First-principles data

formula	space group	system	method	remark	result	measured
magnesium oxide	P-6m2, No. 187	-	DFT-r2SCAN	-	shear modulus 102 GPa; Young's modulus 254 GPa	MgO (cubic, Fm-3m): Young's modulus = 320 GPa; MgO (periclase, Fm-3m): shear modulus = 131 GPa (298 K, isotropic aggregate (VRH))
Al2GaMg	P4/mmm, No. 123	(001) face	DFT-r2SCAN	-	surface energy 0.73 J/m2	-
Fe4Mn2Sn6Zr	Cmmm, No. 65	-	DFT-r2SCAN	-	density 8.29 g/cm³; energy above competing phases 21 meV/atom; cohesive energy 3.97 eV/atom; states at Fermi level 0.46 per eV per atom	-
Br2Cl4K2PbSn	P2_1/c, No. 14	(130) face	r2SCAN+rVV10	perhaps lowered by a distortion	surface energy 0.27 J/m2	-
Rb2MnTeO6	P-3m1	-	r2SCAN+U	-	density 4.42 g/cm³; energy above competing phases 46 meV/atom	-
Be27PoS26	F-43m	-	DFT-r2SCAN	-	electronic permittivity by r2SCAN 5.09	-
Fe5Te4	I4/m	-	DFT-r2SCAN	-	volume 20.2 Å³/atom	-
O12ReTi5	P-1, No. 2	-	r2SCAN+U	-	bulk modulus 183 GPa	-
Li4S5Zn3	P-4m2, No. 115	P substitutional on S	DFT-r2SCAN	-	room-temperature width of the acceptor's emission band 0.30 eV	-
GeNi3Te2	P6_3/mmc, No. 194	-	DFT-PBEsol	-	magnetic moment 0.00 μB/atom	-
Hf4KS18Sb3Ta2	C2/m, No. 12	-	DFT-r2SCAN	-	bulk modulus 18 GPa	-
Lu6Nb3C8	P-31m	-	DFT-r2SCAN	-	formation energy -0.59 eV/atom	-